Simulation summary

| compound | space group | measured | functional | lattice constant a [Å] | length of lattice vector c [Å] | mass density [g/cm^3] | mean nearest-neighbor separation [Å] | shortest interatomic distance involving Pt [Å] |
|---|---|---|---|---|---|---|---|---|
| L10 FePt | P4/mmm | a = 2.719, c = 3.722 Å (ordered FePt, small tetragonal cell); FePt (tetraferroplatinum, tetragonal, P4/mmm): density 15.16 g/cm³ | r2SCAN meta-GGA | 2.731 | 3.728 | 14.98 | 2.684 | 2.684 |